Computed values

CMgTi3 in Pm-3m, No. 221, Ag replacing Mg (AgMg), 1 in 7 by LDA (remark: doubtful: it includes the strain energy of another functional's geometry) -> substitution energy -0.32 eV
AsBaTl(11-20) surface in P3m1, No. 156, 4.6 Å film by LDA (remark: doubtful: it includes the strain energy of another functional's geometry) -> surface energy 0.64 J/m²